compound, symmetry, case, functional, remark, result
beta-Cl2Mg, "P-3m1, No. 164", "sheet, 2L", r2SCAN+D3(BJ), -, electron affinity 1.77 eV
HfZr3Nb2N6, P-6m2, -, GGA-PBEsol, -, bulk modulus 289 GPa
ordered Ge0.75Si0.25, "P3m1, No. 156", "neutral Si antisite on the Ge site (site 3 of 9), 36-atom host supercell, Ge-rich regime", PET-MAD-S 1.6 (machine-learned potential), -, formation energy -0.09 eV
CdNiSn2(10-10) surface, "P-3m1, No. 164", 11.0 Å slab, GGA-PBE, doubtful: it includes the strain energy of another functional's geometry, surface energy 0.64 J/m²